Simulation summary

TaGa2Al in I4/mmm, No. 139 by r2SCAN → energy of formation -0.2 eV per atom
BaCaAu2Bi2 in P-3m1, No. 164 by r2SCAN → volume 30 Å³ per atom
CaSbAsO6 in P312, No. 149 by OFR2 → energy of formation -1.9 eV per atom
Sn2HfSiO8 in Imm2, No. 44 by PET-MAD-S 1.6 (machine-learned potential) → lowest optical phonon at the zone centre (negative if imaginary) 73.77 cm⁻¹, mean lattice thermal conductivity at 300 K 13.01 W/(m K), mean lattice thermal conductivity at 300 K with a single isotope of each element 13.23 W/(m K)